Computed values

At the HSE06+BSE level, Ba2PbF6 in Immm, no. 71 shows a binding energy of the lowest direct exciton of 1.501 eV, an energy of the lowest bright exciton of 5.172 eV and a refractive index at 589 nm with excitons of 1.720. According to MACE-MPA-0 (machine-learned potential), CaLaSi2 in Pmc21, no. 26 has a shear modulus (Hill average) of 41.67 GPa, a Young's modulus (Hill average) of 102.6 GPa, a Poisson's ratio (Hill average) of 0.231, a longitudinal speed of sound in a polycrystal of 5.468 km/s, a transverse speed of sound in a polycrystal of 3.235 km/s and an elastic Debye temperature of 367.3 K. According to LDA, InGeCrF6 in P3 (+1.5% uniaxial strain along [11-20]) has a largest spin moment on one atom of 2.698 μB. At the r²SCAN level, silver aluminate (AgAlO2) in Pna21, no. 33 (-3.6% (001) biaxial strain) shows a longest distance from O to its first shell of neighbours of 1.754 Å and a strain normal to the (001) plane of 3.382 %. According to optB88-vdW, Li2PbGeS3Se in Cm, no. 8 has a volume of 22.5 Å³ per atom. According to evGW0@r²SCAN, P2Te5 in Fdd2, no. 43 has a theoretical smallest direct gap of 1.406 eV. According to MACE-MPA-0 (machine-learned potential), Hf2MoAg in P4/mmm, no. 123 (remark: without LO-TO splitting) has a highest zone-center phonon frequency of 168 cm⁻¹. At the PET-OMAD-S (machine-learned potential) level, Sc2InAl2N5 in I4mm, no. 107 shows a bulk modulus of 203 GPa. At the GGA-PBEsol level, Nb2RuCu in P4/mmm, no. 123 (remark: without LO-TO splitting) shows a highest zone-center phonon frequency of 262 cm⁻¹. According to N12-SX, BeHg2Zn2Se5 in I-4m2 has a theoretical band gap of 1.38 eV. At the MS0 level, BSiPN4 in R3, no. 146 shows a hole mass (harmonic mean over directions) of 1.191 m_e. At the HSE level, AuLi4 in I4/mmm, no. 139 (constrained to the AuMg4 lattice) (remark: doubtful: it relaxed to a cell whose proportions differ from the given one's by over 8%; without LO-TO splitting) shows a highest zone-center phonon frequency of 361 cm⁻¹. According to r²SCAN+rVV10, Y3AlN in Pm-3m, no. 221 ((111) in-plane biaxial strain of +1.6%, no out-of-plane cell relaxation) has a density of states within about 0.2 eV of the Fermi level of 0.410 states/eV per atom, an energy relative to the unstrained cell of 7.849 meV/atom and a mean in-plane stress, positive in tension of 3.527 GPa. At the GGA-PBEsol level, Sc2SnSe3S in Cm, no. 8 shows a formation energy of -1.37 eV per atom. According to PET-OMat-S (machine-learned potential), Sc3ZrCu2 in P4/mmm (+1.2% biaxial strain in the (001) plane) has a lowest optical phonon at the zone centre (negative if imaginary) of 90.28 cm⁻¹. According to MS-B86bl, CaCr2As2 in P-3m1, no. 164 (remark: not the ground state) has a net magnetic moment of 1.60 μB per atom. According to TM, ordered InSe0.75S0.25 in R3m, no. 160 (uniaxial strain ε = -0.5% along [11-20]) has a theoretical smallest direct gap of 0.765 eV. According to PET-MAD-S 1.6 (machine-learned potential), MgCd3Te2S2 in Fmm2 has a formation energy of -0.84 eV per atom. At the GGA-PBEsol level, CsRbCa2P2 in P4mm, no. 99 shows a long-wavelength refractive index (mean over directions) of 2.418. According to LDA, Li2PbGeS4 in I-42m (-1.2% uniaxial strain along [001]) has an energy relative to the unstrained cell of 0.423 meV/atom and a uniaxial stress, positive in tension of -0.583 GPa. At the r²SCAN level, Ag2Rh5 in I4/mmm, no. 139 (uniaxial strain ε = +1% along [001]) shows a volume of 14.7 Å³ per atom. At the r²SCAN+D3(BJ)-ATM level, Y4N2Br5Cl in Cm, no. 8 shows a mean electron effective mass of 1.15 electron masses. According to rVV10, PtSnTe3S in P3m1, no. 156 (uniaxial strain ε = +1% along [11-20]) (remark: without LO-TO splitting) has a highest zone-center phonon frequency of 207 cm⁻¹. At the GGA-PBEsol level, BaPt2Ga2 in I4/mmm (on the lattice of BaAu2Ga2) shows a resistivity times mean free path, ρλ (along c) of 27.70 10⁻¹⁶ Ω m².